Σ35 (513)[11-2] symmetric tilt grain boundary in diamond-cubic Si
functional: r2SCAN meta-GGA
remark: from thin grains and few k-points, so it can be tenths of an eV off
highest filled level measured from the bulk valence band maximum: -0.04 eV
lowest unoccupied level relative to the bulk CBM: 0.22 eV

gaseous AlMe(AsH3), name: (arsine)(methyl)aluminium
functional: B2GP-PLYP-D3(BJ)//ωB97X-D3(BJ)
remark: not checked against measurements
vertical ionisation energy (VIE): 7.11 eV
first adiabatic ionization energy: 6.65 eV

thermal ALD of ruthenium on the (0001) surface of ruthenium by sequential exposure to (η5-C5H5)Ru(CO)2CH3 and CH3OH, doses: 10 Pa for 2 s then 100 Pa for 10 s, with 5 s purges
functional: a mean-field microkinetic model on r2SCAN+rVV10//rev-vdW-DF2 (worse than guessing on published processes)
remark: this model missed its lab check; the model has no sink for the precursor's carbon, so any that stays limits growth; no growth of Ru, with solid C favoured; that may be false, as this functional puts deposition too far uphill
net Ru growth per cycle at 100 °C: 0.00 atoms/nm²
net Ru growth per cycle at 200 °C: 0.00 atoms/nm²
net Ru growth per cycle at 300 °C: 0.00 atoms/nm²
net Ru growth per cycle at 400 °C: 0.00 atoms/nm²

3C-silicon carbide in F-43m, Be-for-Si substitution
functional: r2SCAN meta-GGA
shortest Be–C separation, defect charge -1: 1.84 Å
Be dopant offset from the lattice site at q = -1: 0.13 Å

amorphous Ta2O5 film surface with an areal OH density of 4.7/nm², reaction O-H* + SiMe2(NMe2)2 → O-SiMe2(NMe2)* + HNMe2 (SiMe2(NMe2)2 = bis(dimethylamino)dimethylsilane), 1.27 nm² cell, gas at 10 Pa
functional: transition-state theory on optB88-vdW//r2SCAN+rVV10
remark: r2SCAN+rVV10 missed its lab check on sticking probabilities; a lower path may exist; one patch of a glass that a learned potential made; the saddle may be that of another motion; the slab has a lower form; with estimated vibrations
base-10 logarithm of the per-site net rate in s⁻¹ at 150 °C, assuming no competing reactions: 4.3
base-10 logarithm of the per-site net rate in s⁻¹ at 250 °C, assuming no competing reactions: 4.3
base-10 logarithm of the per-site net rate in s⁻¹ at 350 °C, assuming no competing reactions: 4.2
base-10 logarithm of the per-site net rate in s⁻¹ at 450 °C, assuming no competing reactions: 4.1

wurtzite AlN with 8.33% Y on the cation sublattice, (0001) film at 0% biaxial strain, one quasi-random Al44Y4N48 cell
functional: DFT (PBEsol)
remark: not checked against measurements
clamped static relative permittivity perpendicular to the c axis: 8.97
ε_33^S (static): 10.96

clean Rh(111), reacted dicobalt hexacarbonyl tert-butylacetylene (split into C10H10Co2O4 (on Rh) and 2 × CO (on Rh)), coverage 1.01 per nm²
functional: r2SCAN on r2SCAN+rVV10 geometries
remark: other products may be lower
work function after adsorption: 5.54 eV

amorphous Al2O3 with 7.2 OH per nm², bis(ethylcyclopentadienyl)ruthenium adsorbed on a full inhibitor layer of bis(dimethylamino)dimethylsilane (bound by SiMe2(NMe2)2 + H* → SiC4H12N* + C2H7N; 1.8 per nm²), 1.11 nm² cell
functional: r2SCAN+rVV10
remark: one patch of a glass that a learned potential made; the slab has a lower form
shortest distance from the molecule's C to an inhibitor's H: 2.64 Å
precursor Ru height above the top non-hydrogen atom of the undisturbed layer: 2.3 Å
Bader charge of the adsorbate: 0.00 e